Relaxed structures from a DFT study of these cases:
- (1-ethyl-1,4-cyclohexadiene)(ethylbenzene)ruthenium adsorbed on amorphous MoO3 with 4.1 OH per nm² (a model of molybdenum's native oxide)
- the reaction Ru(PhEt)(Et-chd) → Ru(PhEt)* + Et-chd (Ru(PhEt)(Et-chd) = (1-ethyl-1,4-cyclohexadiene)(ethylbenzene)ruthenium) on amorphous MoO3 with 4.1 OH per nm² (a model of molybdenum's native oxide)
- the reaction O-H* + Ru(PhEt)(Et-chd) → O-Ru(Et-chd)(PhEt·H)* (Ru(PhEt)(Et-chd) = (1-ethyl-1,4-cyclohexadiene)(ethylbenzene)ruthenium) on amorphous MoO3 with 4.1 OH per nm² (a model of molybdenum's native oxide)
- the reaction Ru(PhEt)(Et-chd) → C16H21Ru* + H* (by C-H scission; Ru(PhEt)(Et-chd) = (1-ethyl-1,4-cyclohexadiene)(ethylbenzene)ruthenium) on amorphous MoO3 with 4.1 OH per nm² (a model of molybdenum's native oxide)
- the reaction O-H* + Ru(PhEt)(Et-chd) → O-Ru(PhEt)(Et-chd·H)* (Ru(PhEt)(Et-chd) = (1-ethyl-1,4-cyclohexadiene)(ethylbenzene)ruthenium) on amorphous MoO3 with 4.1 OH per nm² (a model of molybdenum's native oxide)

They can include metastable forms and reference structures, such as a clean host or a free molecule. Learned potentials proposed many of the starting structures, and made any amorphous part.

A slab (C16H28Mo24O75Ru), relaxed in r2SCAN+rVV10 with the first 43 atoms held:
144
Lattice="13 0 0 -6.5 11.2583 0 0 0 35" pbc="T T F"
O -2.151 4.494 6
O -0.95 9.185 7.228
O 8.567 1.091 7.396
Mo -2.117 4.834 7.626
O -1.539 6.527 7.747
O 6.435 5.624 7.984
O 9.152 5.327 8.115
O -0.499 4.087 8.322
O 10.257 3.019 8.429
O 5.813 8.746 8.506
O 2.169 2.164 8.592
O 3.189 4.625 8.637
Mo -1.074 8.255 8.609
O 0.763 7.199 8.722
Mo 8.963 1.84 8.828
O 2.924 8.847 8.979
O 7.749 3.328 9.081
Mo 7.602 5.463 9.164
O -2.623 8.65 9.317
O 4.824 2.537 9.488
Mo 2.947 3.269 9.6
O 0.022 9.267 9.84
O 9.829 0.616 9.915
O -0.38 1.605 9.936
O 7.693 7.056 9.885
Mo 1.635 8.255 9.87
Mo -0.291 3.282 9.985
O -5.095 9.765 10.029
O 7.378 1.193 10.089
Mo 6.277 8.704 10.109
O -2.503 11.09 10.23
Mo 6.331 2.698 10.397
O 1.331 3.843 10.587
O 6.424 4.612 10.554
O -1.199 6.78 10.633
O 5.244 7.024 10.683
O 5.21 9.742 10.908
Mo -3.538 9.984 10.949
O 9.081 5.018 10.977
O -1.529 3.874 11.064
O 2.178 7.141 11.236
O 3.85 4.557 11.278
O 2.118 9.838 11.312
O 3.008 2.051 11.459
Mo 9.018 0.253 11.624
O 9.062 2.457 11.708
Mo 4.902 5.765 11.884
O -2.69 8.604 11.977
O 5.962 2.447 12.055
Mo 9.672 4.042 12.283
Mo -1.499 7.237 12.256
O 7.269 8.262 12.28
O -4.084 10.897 12.355
O 10.312 0.206 12.675
O 7.52 0.517 12.839
O 0.167 7.743 12.76
O -2.132 5.755 12.945
Mo 2.706 1.693 13.138
O 0.806 1.99 13.069
O 6.132 5.132 13.074
O 3.916 6.667 13.079
Mo 1.952 7.062 13.218
O 11.082 3.069 13.504
O 4.556 0.753 13.622
O 8.621 4.416 13.625
O 3.279 3.084 13.886
O 1.471 5.581 13.854
Mo 6.277 1.202 13.973
Mo 7.139 8.423 14.009
Mo -0.565 2.252 14.313
O -1.838 8.04 14.434
O 5.75 9.389 14.378
O 2.193 8.186 14.482
O 6.566 2.887 14.613
O 7.109 6.765 14.81
O -4.437 9.131 14.773
O 2.151 0.748 14.923
Mo 6.714 4.796 14.896
H 2.871 9.587 14.998
H -2.229 10.773 14.953
O 11.932 0.765 15.083
O 6.584 0.277 15.343
O 3.264 10.397 15.408
O 0.041 3.292 15.516
O 5.285 4.952 15.731
O -2.435 10.404 15.839
H -0.806 4.745 15.872
H 8.494 6.911 15.863
Mo -2.451 8.399 15.999
O -1.52 5.39 16.089
O 7.963 4.704 16.216
O -3.629 6.864 16.308
Mo 4.892 10.289 16.292
O 10.119 3.035 16.423
Mo -4.378 11.045 16.43
O -6.082 10.594 16.645
Mo 9.879 4.687 16.735
O 4.957 8.68 16.798
H 8.674 1.229 16.933
O -1.186 8.138 17.059
H 1.212 10.221 17.225
O -3.8 9.305 17.401
O 2.45 0.889 17.65
H -4.523 8.768 17.743
O 4.44 11.127 17.752
C 8.354 0.918 17.92
C 1.342 10.862 18.086
O 9.853 4.839 18.42
H -1.409 2.523 18.454
H 6.172 9.287 18.844
H -0.054 0.325 18.95
H 8.995 2.765 18.867
C 8.581 1.776 19.008
H 0.226 2.506 19.107
C -0.801 2.806 19.317
H -0.821 3.893 19.4
C 1.074 10.401 19.374
Ru 3.248 11.172 19.41
H 0.712 9.391 19.525
H 4.006 8.488 19.713
C 5.89 9.679 19.821
C 6.184 11.186 19.928
C 4.432 9.414 20.088
C 8.303 1.293 20.317
C 11.476 0.655 20.496
C 1.271 11.254 20.505
H 0.546 0.114 20.586
C 11.672 2.153 20.59
H 6.47 9.114 20.562
H 10.738 2.634 20.9
H 8.472 1.926 21.18
C 3.837 10.045 21.186
H -0.615 2.34 21.411
H -1.298 10.891 21.359
H 2.994 9.585 21.686
C 4.571 11.213 21.792
H 0.856 9.728 21.942
C 0.816 10.817 21.866
C 5.881 0.034 22.113
H 5.816 1.122 22.07
H 10.391 0.574 22.384
H 5.421 10.936 22.442
H 1.48 11.225 22.633
H -0.967 10.967 23.094

A slab (C16H28Mo24O75Ru), relaxed in r2SCAN+rVV10 with the first 43 atoms held:
144
Lattice="13 0 0 -6.5 11.2583 0 0 0 35" pbc="T T F"
O -2.15 4.494 6
O -0.95 9.185 7.229
O 8.567 1.091 7.396
Mo -2.117 4.834 7.626
O -1.539 6.527 7.747
O 6.435 5.624 7.984
O 9.152 5.327 8.115
O -0.499 4.086 8.322
O 10.257 3.019 8.43
O 5.812 8.746 8.506
O 2.169 2.164 8.592
O 3.189 4.625 8.637
Mo -1.074 8.255 8.609
O 0.763 7.199 8.722
Mo 8.962 1.84 8.828
O 2.924 8.847 8.979
O 7.749 3.328 9.081
Mo 7.602 5.463 9.164
O -2.623 8.65 9.317
O 4.824 2.537 9.488
Mo 2.947 3.269 9.6
O 0.022 9.267 9.84
O 9.829 0.616 9.915
O -0.38 1.605 9.937
O 7.693 7.056 9.885
Mo 1.635 8.255 9.87
Mo -0.29 3.282 9.985
O -5.095 9.765 10.029
O 7.378 1.193 10.089
Mo 6.277 8.704 10.109
O -2.503 11.09 10.23
Mo 6.331 2.698 10.397
O 1.331 3.843 10.587
O 6.424 4.612 10.554
O -1.199 6.78 10.633
O 5.244 7.024 10.683
O 5.21 9.742 10.908
Mo -3.538 9.984 10.949
O 9.081 5.018 10.977
O -1.529 3.874 11.064
O 2.178 7.141 11.236
O 3.85 4.557 11.278
O 2.118 9.838 11.312
O 3.009 2.051 11.459
Mo 9.017 0.254 11.624
O 9.06 2.457 11.711
Mo 4.903 5.765 11.883
O -2.692 8.601 11.973
O 5.962 2.446 12.055
Mo 9.672 4.043 12.283
Mo -1.5 7.235 12.256
O 7.265 8.258 12.282
O -4.083 10.896 12.356
O 10.312 0.206 12.673
O 7.52 0.517 12.843
O 0.166 7.741 12.761
O -2.13 5.751 12.942
Mo 2.707 1.691 13.138
O 0.807 1.99 13.065
O 6.136 5.134 13.072
O 3.917 6.666 13.079
Mo 1.952 7.062 13.218
O 11.081 3.066 13.502
O 4.559 0.752 13.624
O 8.626 4.42 13.629
O 3.28 3.082 13.887
O 1.473 5.581 13.855
Mo 6.278 1.203 13.977
Mo 7.132 8.424 14.01
Mo -0.565 2.249 14.308
O -1.85 8.04 14.421
O 5.744 9.392 14.374
O 2.193 8.187 14.481
O 6.565 2.891 14.611
O 7.097 6.768 14.814
O -4.442 9.129 14.776
O 2.147 0.745 14.918
Mo 6.705 4.798 14.895
H 2.855 9.597 15.007
H -2.228 10.771 14.954
O 11.93 0.763 15.08
O 6.585 0.285 15.352
O 3.251 10.408 15.413
O 0.038 3.29 15.512
O 5.272 4.952 15.723
H -0.823 4.742 15.836
O -2.438 10.399 15.836
H 8.476 6.911 15.858
O -1.542 5.385 16.04
Mo -2.465 8.393 15.986
O 7.95 4.705 16.219
O -3.643 6.865 16.297
Mo 4.882 10.296 16.29
O 10.107 3.028 16.427
Mo -4.382 11.041 16.426
O -6.086 10.59 16.641
Mo 9.869 4.683 16.719
O 4.946 8.685 16.793
H 8.626 1.22 16.978
O -1.199 8.118 17.044
H 1.126 10.249 17.341
O -3.799 9.303 17.402
O 2.444 0.887 17.645
H -4.519 8.766 17.75
O 4.443 11.136 17.752
C 8.344 0.934 17.984
C 1.312 10.892 18.191
O 9.872 4.859 18.402
H -1.399 2.521 18.469
H 6.175 9.269 18.816
H -0.018 0.305 18.931
H 9.042 2.799 18.861
H 0.68 8.435 18.896
C 8.626 1.818 19.041
H 0.261 2.492 19.056
C -0.756 2.797 19.308
H -1.509 9.627 19.274
H -0.767 3.884 19.396
Ru 3.29 11.204 19.433
C 1.102 10.429 19.494
H 4.003 8.504 19.7
C 0.532 9.073 19.768
C 5.91 9.661 19.798
C 6.23 11.162 19.911
C -0.962 9.165 20.096
C 4.45 9.419 20.078
H -1.376 8.169 20.257
C 8.406 1.361 20.369
C 11.543 0.646 20.502
H 6.488 9.083 20.53
H 0.606 0.071 20.555
C 7.902 0.06 20.576
C -1.237 2.141 20.598
H 1.065 8.613 20.607
H 10.85 2.631 20.951
H -1.133 9.76 20.996
H 8.623 2.001 21.214
C 3.881 10.048 21.191
H -0.488 2.313 21.39
H 1.261 10.965 21.591
H 3.038 9.595 21.701
C 4.641 11.2 21.798
H 10.479 0.566 22.404
H 5.493 10.901 22.434

A slab (C16H28Mo24O75Ru), relaxed in r2SCAN+rVV10 with the first 43 atoms held:
144
Lattice="13 0 0 -6.5 11.2583 0 0 0 35" pbc="T T F"
O -2.151 4.494 6
O -0.95 9.185 7.228
O 8.567 1.091 7.396
Mo -2.117 4.834 7.626
O -1.539 6.527 7.747
O 6.435 5.624 7.984
O 9.152 5.327 8.115
O -0.499 4.087 8.322
O 10.257 3.019 8.429
O 5.813 8.746 8.506
O 2.169 2.164 8.592
O 3.189 4.625 8.637
Mo -1.074 8.255 8.609
O 0.763 7.199 8.722
Mo 8.963 1.84 8.828
O 2.924 8.847 8.979
O 7.749 3.328 9.081
Mo 7.602 5.463 9.164
O -2.623 8.65 9.317
O 4.824 2.537 9.488
Mo 2.947 3.269 9.6
O 0.022 9.267 9.84
O 9.829 0.616 9.915
O -0.38 1.605 9.936
O 7.693 7.056 9.885
Mo 1.635 8.255 9.87
Mo -0.291 3.282 9.985
O -5.095 9.765 10.029
O 7.378 1.193 10.089
Mo 6.277 8.704 10.109
O -2.503 11.09 10.23
Mo 6.331 2.698 10.397
O 1.331 3.843 10.587
O 6.424 4.612 10.554
O -1.199 6.78 10.633
O 5.244 7.024 10.683
O 5.21 9.742 10.908
Mo -3.538 9.984 10.949
O 9.081 5.018 10.977
O -1.529 3.874 11.064
O 2.178 7.141 11.236
O 3.85 4.557 11.278
O 2.118 9.838 11.312
O 3.034 2.052 11.442
Mo 9.038 0.247 11.625
O 9.109 2.449 11.689
Mo 4.904 5.763 11.896
O -2.71 8.588 11.984
O 5.972 2.435 12.054
Mo 9.678 4.041 12.271
Mo -1.506 7.23 12.258
O -4.093 10.898 12.345
O 7.154 8.288 12.382
O 10.337 0.187 12.673
O 7.569 0.536 12.836
O 0.156 7.739 12.763
O -2.134 5.74 12.945
O 0.844 2.014 13.031
Mo 2.782 1.71 13.128
O 6.1 5.156 13.096
O 3.893 6.68 13.091
Mo 1.953 7.045 13.212
O 11.092 3.069 13.533
O 4.529 0.761 13.601
O 8.593 4.374 13.594
O 1.449 5.553 13.802
O 3.296 3.132 13.857
Mo 6.289 1.162 13.972
Mo 7.123 8.363 14.112
Mo -0.522 2.24 14.249
O -1.869 8.018 14.462
O 2.154 8.15 14.515
O 6.598 2.771 14.66
O 5.68 9.216 14.723
O -4.475 9.171 14.758
O 2.158 0.791 14.91
Mo 6.798 4.747 14.911
O 7.271 6.721 14.867
H -2.218 10.748 14.928
O 11.931 0.722 14.955
H 2.83 9.416 15.04
O 6.541 0.131 15.283
O 3.309 10.208 15.446
O 0.025 3.217 15.54
O 5.425 4.911 15.829
O -2.448 10.397 15.814
H 8.573 6.852 15.872
H -0.955 4.544 16.045
Mo -2.443 8.385 16.044
O 8.176 4.508 16.271
O -1.636 5.207 16.3
Mo 4.938 10.33 16.254
O -3.6 6.902 16.411
Mo -4.338 11.103 16.423
O -6.066 10.735 16.685
H 10.575 1.287 16.914
Mo 9.792 4.656 17.15
O -1.159 8.128 17.084
H 0.926 10.471 17.096
O 10.882 0.509 17.432
H 2.448 8.336 17.35
O 4.974 9.123 17.415
O -3.804 9.356 17.397
O 10.218 2.989 17.491
O 2.552 0.955 17.619
H 7.391 1.585 17.7
H 0.196 2.395 17.701
H -4.511 8.808 17.753
C 1.424 10.796 18
C 7.901 0.875 18.342
H 0.992 8.117 18.257
C 2.044 8.4 18.366
C -0.08 2.443 18.748
H -0.621 4.534 18.681
O 9.599 5.353 18.681
C 2.082 9.841 18.794
H 2.685 6.406 18.852
H 0.471 0.398 19.197
Ru 10.992 1.622 19.204
C 2.762 7.411 19.267
C -0.344 3.775 19.411
H 3.824 7.649 19.355
C 8.516 1.313 19.527
C 0.067 1.325 19.587
H 8.38 2.335 19.868
H 0.521 4.159 19.973
C 2.709 10.275 19.954
C 9.156 0.365 20.339
C -1.508 3.4 20.302
H 2.329 7.392 20.27
H -2.322 4.103 20.454
H 3.21 9.565 20.601
C -0.021 1.564 21.076
C 11.656 2.308 21.174
H 9.492 0.636 21.328
H 0.833 2.135 21.472
H -0.072 0.622 21.626
H 9.857 2.607 22.301
C 10.869 2.219 22.452
H 10.779 1.177 22.776
H -1.356 4.07 23.279
C -1.439 3.019 23.559
H -0.432 2.64 23.746
H 11.001 2.955 24.492

A slab (C16H28Mo24O75Ru), relaxed in r2SCAN+rVV10 with the first 43 atoms held:
144
Lattice="13 0 0 -6.5 11.2583 0 0 0 35" pbc="T T F"
O -2.15 4.494 6
O -0.95 9.185 7.229
O 8.567 1.091 7.396
Mo -2.117 4.834 7.626
O -1.539 6.527 7.747
O 6.435 5.624 7.984
O 9.152 5.327 8.115
O -0.499 4.086 8.322
O 10.257 3.019 8.43
O 5.812 8.746 8.506
O 2.169 2.164 8.592
O 3.189 4.625 8.637
Mo -1.074 8.255 8.609
O 0.763 7.199 8.722
Mo 8.962 1.84 8.828
O 2.924 8.847 8.979
O 7.749 3.328 9.081
Mo 7.602 5.463 9.164
O -2.623 8.65 9.317
O 4.824 2.537 9.488
Mo 2.947 3.269 9.6
O 0.022 9.267 9.84
O 9.829 0.616 9.915
O -0.38 1.605 9.937
O 7.693 7.056 9.885
Mo 1.635 8.255 9.87
Mo -0.29 3.282 9.985
O -5.095 9.765 10.029
O 7.378 1.193 10.089
Mo 6.277 8.704 10.109
O -2.503 11.09 10.23
Mo 6.331 2.698 10.397
O 1.331 3.843 10.587
O 6.424 4.612 10.554
O -1.199 6.78 10.633
O 5.244 7.024 10.683
O 5.21 9.742 10.908
Mo -3.538 9.984 10.949
O 9.081 5.018 10.977
O -1.529 3.874 11.064
O 2.178 7.141 11.236
O 3.85 4.557 11.278
O 2.118 9.838 11.312
O 3.046 2.057 11.448
Mo 9.029 0.249 11.622
O 9.095 2.454 11.693
Mo 4.908 5.759 11.892
O -2.696 8.599 11.986
O 5.97 2.429 12.053
Mo 9.676 4.042 12.272
Mo -1.502 7.234 12.256
O 7.21 8.283 12.34
O -4.088 10.907 12.344
O 10.338 0.198 12.654
O 7.563 0.528 12.848
O 0.163 7.723 12.771
O 0.864 2.074 13.028
O -2.142 5.756 12.95
Mo 2.785 1.716 13.132
O 6.101 5.145 13.096
O 3.89 6.659 13.089
Mo 1.944 6.987 13.208
O 11.093 3.077 13.529
O 4.532 0.757 13.628
O 8.598 4.381 13.602
O 1.432 5.474 13.74
O 3.328 3.125 13.867
Mo 6.293 1.162 13.989
Mo 7.132 8.382 14.072
Mo -0.518 2.246 14.239
O -1.852 8.067 14.463
O 2.142 8.035 14.556
O 5.69 9.234 14.583
O 6.61 2.78 14.655
O 11.983 0.681 14.844
O 7.256 6.731 14.849
O -4.475 9.187 14.781
O 2.123 0.8 14.914
Mo 6.798 4.764 14.904
H 2.865 9.394 14.906
H -2.24 10.807 14.968
O 6.547 0.149 15.316
O 3.25 10.246 15.262
O -0.015 3.181 15.585
O 5.436 4.9 15.844
H 8.555 6.868 15.804
O -2.477 10.439 15.847
H -0.966 4.563 15.981
Mo -2.474 8.43 16.023
O -1.621 5.258 16.23
Mo 4.834 10.395 16.192
O 8.182 4.533 16.284
O -3.615 6.918 16.347
Mo -4.41 11.094 16.415
O -6.136 10.718 16.653
H 1.904 11.093 16.896
Mo 9.81 4.752 17.111
O -1.22 8.167 17.107
H 2.248 8.637 17.141
O 4.867 9.009 17.162
O 10.78 0.378 17.314
O -3.864 9.353 17.401
O 10.268 3.101 17.51
O 2.452 0.936 17.636
H -0.024 1.885 17.575
H -4.59 8.783 17.675
H 0.483 10.99 17.844
H 7.891 2.086 17.926
C 1.57 11.151 17.938
H 0.86 8.52 18.148
C 1.948 8.664 18.197
H -0.492 4.183 18.342
C 8.294 1.257 18.498
H 2.36 6.578 18.475
C -0.28 2.057 18.611
O 9.639 5.473 18.64
C 2.18 10.039 18.707
Ru 10.608 1.548 18.911
C 2.602 7.524 18.957
H 3.688 7.623 18.957
C -0.352 3.462 19.144
H 6.379 11.255 19.221
C -0.354 1.01 19.526
H 0.557 3.748 19.693
C 8.638 1.448 19.83
C 2.902 10.334 19.835
H 2.251 7.475 19.991
C -1.549 3.382 20.058
H -2.265 4.198 20.096
C 9.395 0.381 20.42
H 8.42 2.362 20.368
H 3.443 9.55 20.351
C -0.436 1.382 20.989
C 11.439 2.398 21.024
H 9.705 0.456 21.45
H 0.51 1.801 21.364
H 12.318 0.516 21.607
H 9.684 3.064 22.059
C 10.636 2.574 22.278
H 10.42 1.616 22.756
H -1.381 4.426 22.852
C -1.57 3.436 23.268
H -0.607 2.978 23.504
H 10.876 3.552 24.2

A slab (C16H28Mo24O75Ru), relaxed in r2SCAN+rVV10 with the first 43 atoms held:
144
Lattice="13 0 0 -6.5 11.2583 0 0 0 35" pbc="T T F"
O -2.151 4.494 6
O -0.95 9.185 7.228
O 8.567 1.091 7.396
Mo -2.117 4.834 7.626
O -1.539 6.527 7.747
O 6.435 5.624 7.984
O 9.152 5.327 8.115
O -0.499 4.087 8.322
O 10.257 3.019 8.429
O 5.813 8.746 8.506
O 2.169 2.164 8.592
O 3.189 4.625 8.637
Mo -1.074 8.255 8.609
O 0.763 7.199 8.722
Mo 8.963 1.84 8.828
O 2.924 8.847 8.979
O 7.749 3.328 9.081
Mo 7.602 5.463 9.164
O -2.623 8.65 9.317
O 4.824 2.537 9.488
Mo 2.947 3.269 9.6
O 0.022 9.267 9.84
O 9.829 0.616 9.915
O -0.38 1.605 9.936
O 7.693 7.056 9.885
Mo 1.635 8.255 9.87
Mo -0.291 3.282 9.985
O -5.095 9.765 10.029
O 7.378 1.193 10.089
Mo 6.277 8.704 10.109
O -2.503 11.09 10.23
Mo 6.331 2.698 10.397
O 1.331 3.843 10.587
O 6.424 4.612 10.554
O -1.199 6.78 10.633
O 5.244 7.024 10.683
O 5.21 9.742 10.908
Mo -3.538 9.984 10.949
O 9.081 5.018 10.977
O -1.529 3.874 11.064
O 2.178 7.141 11.236
O 3.85 4.557 11.278
O 2.118 9.838 11.312
O 3.058 2.062 11.478
Mo 9.027 0.253 11.623
O 9.092 2.454 11.698
Mo 4.931 5.745 11.874
O 5.97 2.422 12.048
O -2.703 8.594 11.981
Mo 9.692 4.039 12.265
Mo -1.491 7.25 12.258
O 7.145 8.263 12.368
O -4.089 10.894 12.35
O 10.336 0.207 12.66
O 7.561 0.496 12.842
O 0.18 7.763 12.774
O -2.13 5.771 12.943
O 0.851 2.034 12.996
O 6.127 5.18 13.125
O 3.854 6.669 13.072
Mo 2.765 1.69 13.153
Mo 1.964 7.001 13.151
O 11.126 3.104 13.497
O 8.64 4.379 13.621
O 1.426 5.476 13.566
O 4.525 0.754 13.662
O 3.261 3.095 13.946
Mo 6.299 1.13 14.002
Mo 7.108 8.358 14.103
Mo -0.488 2.296 14.234
O -1.866 8.088 14.464
O 6.653 2.763 14.605
O 2.118 8.066 14.653
H 2.433 8.996 14.749
O 5.616 9.105 14.742
O -4.496 9.157 14.808
O 12.025 0.7 14.881
O 2.049 0.754 14.942
Mo 6.837 4.729 14.867
O 7.228 6.702 14.871
H -2.281 10.824 14.995
O 3.257 10.409 15.248
O 6.562 0.142 15.344
O 0.164 3.275 15.479
H -0.827 4.722 15.727
H 3.172 5.581 15.657
O 5.476 4.76 15.842
H 8.589 6.864 15.908
O -2.514 10.441 15.87
Mo 4.794 10.497 15.934
O -1.522 5.371 15.972
Mo -2.443 8.439 16.045
O 8.171 4.607 16.266
O -3.56 6.892 16.407
Mo -4.478 11.042 16.448
O 10.375 2.959 16.601
C 2.642 5.337 16.568
H 1.549 7.176 16.721
H 5.835 7.362 16.659
O 6.833 10.536 16.7
H 1.907 3.343 16.844
H 3.671 3.448 16.803
Mo 9.953 4.639 16.803
H 10.684 1.653 17.108
O -1.149 8.194 17.082
C 2.777 3.953 17.159
C 1.752 6.207 17.156
O 10.933 0.689 17.396
O -3.829 9.326 17.434
O 4.292 9.331 17.528
O 2.333 0.903 17.669
C 5.492 7.271 17.681
H -4.53 8.752 17.76
H 0.147 4.977 17.923
H 10.377 0.388 18.122
H 6.571 5.43 18.055
H 1.972 9.546 18.126
C 4.617 8.264 18.191
C 0.903 5.69 18.287
Ru 3.702 6.066 18.407
O 9.998 4.924 18.47
C 5.904 6.175 18.473
C 2.772 4.114 18.667
H 0.361 6.496 18.78
H 1.108 8.35 19.08
C 1.72 9.248 19.142
C 1.871 5.013 19.234
H 3.313 3.396 19.27
C 3.959 8.012 19.455
H 1.106 10.034 19.587
C 5.412 6.039 19.795
C 2.964 9.005 19.994
H 3.503 9.951 20.132
C 4.449 6.951 20.269
H 5.716 5.198 20.405
C 1.531 5.056 20.697
H 0.495 4.699 20.786
H 1.494 6.102 21.02
H 2.666 8.68 20.995
H 4.007 6.804 21.248
H 2.355 3.173 21.387
H 3.475 4.525 21.514
C 2.426 4.238 21.614
H 2.138 4.376 22.656

A slab (C16H28Mo24O75Ru), relaxed in r2SCAN+rVV10 with the first 43 atoms held:
144
Lattice="13 0 0 -6.5 11.2583 0 0 0 35" pbc="T T F"
O -2.151 4.494 6
O -0.95 9.185 7.228
O 8.567 1.091 7.396
Mo -2.117 4.834 7.626
O -1.539 6.527 7.747
O 6.435 5.624 7.984
O 9.152 5.327 8.115
O -0.499 4.087 8.322
O 10.257 3.019 8.429
O 5.813 8.746 8.506
O 2.169 2.164 8.592
O 3.189 4.625 8.637
Mo -1.074 8.255 8.609
O 0.763 7.199 8.722
Mo 8.963 1.84 8.828
O 2.924 8.847 8.979
O 7.749 3.328 9.081
Mo 7.602 5.463 9.164
O -2.623 8.65 9.317
O 4.824 2.537 9.488
Mo 2.947 3.269 9.6
O 0.022 9.267 9.84
O 9.829 0.616 9.915
O -0.38 1.605 9.936
O 7.693 7.056 9.885
Mo 1.635 8.255 9.87
Mo -0.291 3.282 9.985
O -5.095 9.765 10.029
O 7.378 1.193 10.089
Mo 6.277 8.704 10.109
O -2.503 11.09 10.23
Mo 6.331 2.698 10.397
O 1.331 3.843 10.587
O 6.424 4.612 10.554
O -1.199 6.78 10.633
O 5.244 7.024 10.683
O 5.21 9.742 10.908
Mo -3.538 9.984 10.949
O 9.081 5.018 10.977
O -1.529 3.874 11.064
O 2.178 7.141 11.236
O 3.85 4.557 11.278
O 2.118 9.838 11.312
O 3.058 2.059 11.478
Mo 9.036 0.242 11.622
O 9.117 2.453 11.698
Mo 4.887 5.776 11.91
O -2.729 8.587 11.984
O 5.973 2.418 12.052
Mo 9.697 4.044 12.259
Mo -1.515 7.238 12.258
O -4.088 10.901 12.35
O 7.107 8.297 12.398
O 10.341 0.189 12.666
O 7.564 0.513 12.839
O 0.108 7.769 12.836
O -2.134 5.74 12.945
O 0.85 2.04 12.975
O 6.137 5.155 13.065
O 3.871 6.62 13.134
Mo 2.79 1.691 13.153
Mo 1.876 6.889 13.155
O 11.137 3.074 13.508
O 8.632 4.364 13.614
O 1.343 5.371 13.612
O 4.522 0.751 13.656
O 3.281 3.109 13.914
Mo 6.303 1.128 13.998
Mo 7.057 8.363 14.125
Mo -0.475 2.262 14.214
O -1.957 8.066 14.5
O 2.14 8.103 14.6
O 6.644 2.74 14.651
H 1.442 8.757 14.747
O 5.545 9.1 14.764
O -4.577 9.215 14.78
O 12.027 0.679 14.881
O 2.048 0.8 14.94
Mo 6.844 4.737 14.853
O 7.278 6.717 14.867
H -2.288 10.796 14.986
O 6.56 0.091 15.304
O 3.21 10.614 15.361
O 0.108 3.251 15.475
H -0.871 4.722 15.731
H 3.184 5.7 15.674
O 5.455 4.843 15.774
O -2.535 10.432 15.863
O -1.568 5.355 16.006
H 8.586 6.862 15.96
Mo 4.753 10.485 15.964
Mo -2.461 8.43 16.099
O 8.179 4.574 16.267
O -3.59 6.909 16.499
Mo -4.475 11.085 16.453
C 2.675 5.414 16.585
O 10.382 2.925 16.701
H 3.657 3.495 16.697
H 5.94 7.326 16.708
O 6.844 10.594 16.706
H 1.898 3.41 16.777
H 1.629 7.267 16.836
Mo 9.933 4.597 16.854
C 2.777 3.995 17.094
O -1.125 8.199 17.084
H 10.738 1.627 17.188
C 1.817 6.277 17.233
O -3.851 9.354 17.435
O 11.008 0.67 17.483
O 4.363 9.286 17.492
O 2.354 0.941 17.673
C 5.584 7.248 17.726
H -4.549 8.792 17.787
H 0.194 5.039 17.962
H 10.409 0.366 18.173
H 6.678 5.427 18.159
C 4.686 8.235 18.203
H 2.039 9.55 18.163
C 0.97 5.72 18.346
Ru 3.776 6.072 18.412
O 9.942 4.926 18.514
C 5.99 6.17 18.546
C 2.83 4.11 18.605
H 0.456 6.51 18.893
H 3.388 3.373 19.17
C 1.951 4.986 19.236
H 1.221 8.417 19.228
C 1.834 9.317 19.207
C 4.065 8.07 19.492
H 1.244 10.131 19.631
C 5.457 6.053 19.85
C 3.117 9.116 20.011
H 3.674 10.062 20.058
C 4.505 6.997 20.303
H 5.744 5.223 20.482
C 1.649 4.97 20.707
H 0.625 4.583 20.808
H 2.866 8.866 21.045
H 1.595 6.003 21.068
H 2.546 3.089 21.309
H 4.063 6.875 21.286
H 3.623 4.473 21.468
C 2.587 4.146 21.575
H 2.313 4.234 22.627
